Computed values

compound  space group  method  remark  energy of formation [eV/atom]
PbFe5  P4/mmm  LDA  doubtful: it includes the strain energy of another functional's geometry  0.4
Mo2CoAl3  R-3m  PBEsol  -  -0.3
Ga3Pd2RhSc3  P-62m  HSE06  doubtful: it includes the strain energy of another functional's geometry  -1.0
AuAg4  Immm  optPBE-vdW  -  0.0
Hf4SnC2As  P-6m2  LDA  -  -1.0
RhCaF6  R-3m  PBEsol  -  -2.4
NbTaCrN3  P3m1  PBEsol  -  -1.0
Hg3PI3  Pm  HSE06  doubtful: it includes the strain energy of another functional's geometry  -0.3